Computed values

According to r2SCAN+rVV10, C4H14Br4N2Pd (P2_1/c, no. 14) has a N–H nearest-neighbor distance of 1.03 Å, a H–C nearest-neighbor distance of 1.09 Å, a H–Br nearest-neighbor distance of 2.35 Å and a Pd–Br nearest-neighbor distance of 2.48 Å.
According to r2SCAN+rVV10, PaLiCl5 (C2/c, no. 15) has a Li–Cl nearest-neighbor distance of 2.36 Å and a Pa–Cl nearest-neighbor distance of 2.61 Å.
According to r²SCAN, SnZn3Na2P4 (Cm, no. 8) has a Zn–P nearest-neighbor distance of 2.28 Å, a Sn–P nearest-neighbor distance of 2.50 Å and a Na–P nearest-neighbor distance of 2.96 Å.
According to r2SCAN+U, MnBO3 (P2_1/m, no. 11) has a B–O nearest-neighbor distance of 1.37 Å and a Mn–O nearest-neighbor distance of 1.89 Å.